Calculated properties

Na4CP2O7·2H2O in P-4 was studied in HSE06, where its calculated bandgap equals 3.79 eV.